BaSr2Fe2O6 (I4/mmm)
functional: r2SCAN+U
electron DOS effective mass: 1.1 m₀
N_C (300 K): 2.8e+19 per cm³
CB1–CB2 separation within the CBM spin channel: 0.63 eV
m_h: 1.3 m₀
density-of-states mass m_d* for holes: 5.7 m₀
valence-band effective DOS at room temperature: 3.4e+20 per cm³

K2TbDyTe4 (P2/m)
functional: r2SCAN+rVV10
electron DOS effective mass: 1.2 m₀
N_C (300 K): 3.5e+19 per cm³
ΔE to next CB: 0.00 eV
m_h: 0.51 m₀
density-of-states mass m_d* for holes: 0.99 m₀
valence-band effective DOS at room temperature: 2.5e+19 per cm³

CaRe2O8 (P-3m1)
functional: r2SCAN+rVV10
electron DOS effective mass: 3.2 m₀
N_C (300 K): 1.5e+20 per cm³
ΔE to next CB: 0.00 eV
m_h: 4.9 m₀
density-of-states mass m_d* for holes: 13 m₀
valence-band effective DOS at room temperature: 1.2e+21 per cm³

CuCrHfS4 (P2/m)
functional: r²SCAN
electron DOS effective mass: 1.3 m₀
N_C (300 K): 3.9e+19 per cm³
CB1–CB2 separation within the CBM spin channel: 0.10 eV
m_h: 0.40 m₀
density-of-states mass m_d* for holes: 0.55 m₀
valence-band effective DOS at room temperature: 1e+19 per cm³